Within vdW-DF2, NbW3S7Se [Pm] (+1.5% uniaxial strain along [010]) (remark: doubtful) is found to have a density of states within about 0.4 eV of the Fermi level of 0.234 states/eV per atom.
NbRu3O8 [Cmmm] (-1.5% uniaxial strain along [100]) was studied in revPBE, where its density of states within about 0.4 eV of the Fermi level equals 0.605 states/eV per atom, its energy relative to the unstrained cell equals 1.577 meV/atom and its uniaxial stress, positive in tension equals -3.402 GPa.
MoSiC2 [P3m1] (+4.5% biaxial strain in the (11-20) plane) was studied in optB86b-vdW, where its density of states within about 0.4 eV of the Fermi level equals 0.473 states/eV per atom.
Within GGA-PBEsol, Tl2Ba2CuO6 [I4/mmm] (+3% biaxial strain in the (100) plane, other dimensions held) (remark: doubtful) is found to have a density of states within about 0.4 eV of the Fermi level of 0.106 states/eV per atom.
Within rSCAN, TaWMo2Ge4Si4 [Imm2] (at 20 GPa) is found to have a density of states within about 0.4 eV of the Fermi level of 0.247 states/eV per atom.
Within TPSS, ordered TaS0.5Se1.5 [Cm] (remark: doubtful: the average over energy may be far from the value at the Fermi level itself, and can even change the other way) is found to have a density of states within about 0.4 eV of the Fermi level of 0.611 states/eV per atom.
Within GGA-PBE, MoTi4V2N7 [R3m] is found to have a density of states within about 0.4 eV of the Fermi level of 0.545 states/eV per atom.
Within GGA-PBEsol, Co9Ag2Cu [Pm] is found to have a density of states within about 0.4 eV of the Fermi level of 0.964 states/eV per atom, a spin polarisation near the Fermi level of -60.99 % and a largest spin moment on one atom of 1.680 μB.
HfZr2N3 [P-3m1] (-2.4% uniaxial strain along [11-20]) was studied in r²SCAN, where its density of states within about 0.4 eV of the Fermi level equals 0.308 states/eV per atom, its energy relative to the unstrained cell equals 7.472 meV/atom and its uniaxial stress, positive in tension equals -8.741 GPa.
Within PW91, CdNiO2 [Fd-3m] (remark: doubtful) is found to have a density of states within about 0.4 eV of the Fermi level of 0.162 states/eV per atom and a spin polarisation near the Fermi level of -8.71 %.
Nb4InC3 [P6_3/mmc] (-0.8% uniaxial strain along [0001]) was studied in GGA-PBEsol, where its density of states within about 0.4 eV of the Fermi level equals 0.274 states/eV per atom, its energy relative to the unstrained cell equals 0.862 meV/atom and its uniaxial stress, positive in tension equals -2.600 GPa.
zeta-FeZn13 (+2% biaxial strain in the (001) plane, other dimensions held) was studied in GGA-PBE, where its density of states within about 0.4 eV of the Fermi level equals 0.325 states/eV per atom, its spin polarisation near the Fermi level equals -13.72 %, its largest spin moment on one atom equals 0.969 μB and its mean in-plane stress, positive in tension equals 3.510 GPa.
Within DFT-LDA, PtCu2O4 [I4_1/a] is found to have a density of states within about 0.4 eV of the Fermi level of 0.494 states/eV per atom.
Within GGA-PBEsol, Si6CGe5 [P3m1] (-1.5% biaxial strain in the (0001) plane) is found to have a density of states within about 0.4 eV of the Fermi level of 0.097 states/eV per atom and a mean in-plane stress, positive in tension of -3.008 GPa.
NbSi5C3Ge3 [P3m1] was studied in rev-vdW-DF2, where its density of states within about 0.4 eV of the Fermi level equals 0.304 states/eV per atom.
Within DFT-LDA, Ta4Co7Cu [C2/m] (+0.5% biaxial strain in the (100) plane) is found to have a density of states within about 0.4 eV of the Fermi level of 1.350 states/eV per atom.
Within r²SCAN, V7WCN5 [Amm2] (on the lattice of Nb7WCN5) (remark: doubtful) is found to have a density of states within about 0.4 eV of the Fermi level of 0.515 states/eV per atom, a spin polarisation near the Fermi level of 5.32 % and a largest spin moment on one atom of 1.694 μB.
Within GGA-PBE, LuCu6Al6 [Immm] is found to have a density of states within about 0.4 eV of the Fermi level of 0.279 states/eV per atom.
Within r2SCAN+rVV10, NbW2MoSe8 [Pmm2] (+2% uniaxial strain along [001]) (remark: doubtful: the average over energy may be far from the value at the Fermi level itself, and can even change the other way) is found to have a density of states within about 0.4 eV of the Fermi level of 0.249 states/eV per atom.
Zr2TiMoSe8 [P2/m] (-4.5% uniaxial strain along [010]) was studied in PBE+D3(BJ) (remark: doubtful: the average over energy may be far from the value at the Fermi level itself, and can even change the other way), where its density of states within about 0.4 eV of the Fermi level equals 0.469 states/eV per atom.
Within LAK, ordered TiSi0.625Ge0.375 [Pm] (+3% uniaxial strain along [010]) is found to have a density of states within about 0.4 eV of the Fermi level of 0.603 states/eV per atom.
Within GGA-PBEsol, ThB12 [Fm-3m] (at 2.5 GPa) is found to have a density of states within about 0.4 eV of the Fermi level of 0.128 states/eV per atom.
Within LAK, Hf5ZrN6 [P-6m2] is found to have a density of states within about 0.4 eV of the Fermi level of 0.228 states/eV per atom.
Within GGA-PBE, In3SbBi2 [Pmm2] (remark: doubtful) is found to have a density of states within about 0.4 eV of the Fermi level of 0.285 states/eV per atom.
Within LDA (VWN), TiMoSe4 [Pmma] is found to have a density of states within about 0.4 eV of the Fermi level of 0.622 states/eV per atom.
Within GGA-PBEsol, FeSb [Cmcm] (+1% biaxial strain in the (001) plane) is found to have a density of states within about 0.4 eV of the Fermi level of 0.842 states/eV per atom, a largest spin moment on one atom of 1.500 μB, an energy relative to the unstrained cell of 2.255 meV/atom and a mean in-plane stress, positive in tension of 2.149 GPa.
Sn6S [P-31c] was studied in r2SCAN+rVV10 (remark: doubtful), where its density of states within about 0.4 eV of the Fermi level equals 0.437 states/eV per atom.
Within GGA-PBE, NbTi3O8 [C2/m] (-1.2% biaxial strain in the (001) plane) (remark: doubtful: the average over energy may be far from the value at the Fermi level itself, and can even change the other way) is found to have a density of states within about 0.4 eV of the Fermi level of 0.356 states/eV per atom.
NiNbO4 [P2/c] was studied in AM05, where its density of states within about 0.4 eV of the Fermi level equals 0.315 states/eV per atom, its spin polarisation near the Fermi level equals 44.83 % and its largest spin moment on one atom equals 0.715 μB.
Within GGA-PBEsol, TaWN2 [P3m1] is found to have a density of states within about 0.4 eV of the Fermi level of 0.375 states/eV per atom.
Within DFT-LDA, FeCo3S8 [R-3] is found to have a density of states within about 0.4 eV of the Fermi level of 0.557 states/eV per atom, a spin polarisation near the Fermi level of 30.21 % and a largest spin moment on one atom of 0.698 μB.
Within DFT-LDA, Ge5C7 [Cm] (at 2 GPa) is found to have a density of states within about 0.4 eV of the Fermi level of 0.157 states/eV per atom.